{"formula": "dangling bond of N3≡Ga• type near the Si3N4 interface with both polar faces of GaN", "case": "0.6 Å into the GaN from interface 1, the Ga face, (0001), of GaN against Si3N4, total charge 0, reaction: Ga• + HF → Ga-F + H", "xc": "HISS", "remark": "one path at one site in one model; the released atom ends up bonded, not free; an end point may not be fully relaxed; the start is hardly a minimum; the climb out of an intermediate well exceeds this barrier; more than one step, with one saddle converged; not checked against measurements", "activation energy of the forward reaction [eV]": 0.04}
{"formula": "a Ge dangling bond (backed by two Si and one Ge) near the interface of SiO2 on relaxed Si0.5Ge0.5(001)", "case": "0.5 Å into the Si0.5Ge0.5 from interface 2, total charge 0, reaction: Ge-H + H′2 → Ge-H′ + HH′", "xc": "HISS", "remark": "one path at one site in one model; the same calculation in HSE06 missed its lab check", "activation energy of the forward reaction [eV]": 2.51, "activation energy of the reverse reaction [eV]": 2.52, "reaction energy, ΔE [eV]": 0.00}
{"formula": "a Si dangling bond (backed by three C) near the interface of nitrided SiO2 on the polar faces of 4H-SiC", "case": "0.7 Å into the 4H-SiC from interface 1, the Si face, (0001), of 4H-SiC against nitrided SiO2, total charge 0, reaction: Si-H + HCl → Si-Cl + H2", "xc": "HISS", "remark": "one path at one site in one model; not checked against measurements", "activation energy of the forward reaction [eV]": 1.38}
{"formula": "a regular O atom near the interface of Al2O3 on As-terminated In0.5Ga0.5As(001)", "case": "1.5 Å into the amorphous Al2O3 from interface 1, the upper As-terminated (001) face of In0.5Ga0.5As against Al2O3, total charge +1, reaction: H in a bond of the channel → H on the interface's O", "xc": "r2SCAN meta-GGA", "remark": "one path at one site in one model; an end point may not be fully relaxed; more than one step, with one saddle converged; the path dips below its start; the reactants have a lower arrangement; not checked against measurements", "activation energy of the forward reaction [eV]": 0.44}